Simulation summary

CoPtCu [P4/nmm] by DFT (PBEsol) -> formation energy -0.06 eV/atom
Mg3HfZr2Ir3In3 [Imm2] by DFT-LDA (remark: doubtful: it includes the strain energy of another functional's geometry) -> formation energy -0.50 eV/atom
Hf2ZrVN4 [Pmmm] by DFT (PBEsol) (remark: without LO-TO splitting) -> highest zone-center phonon frequency 588 cm-1
Ti2IClBr4 [Pm] by rVV10 -> bulk modulus 17 GPa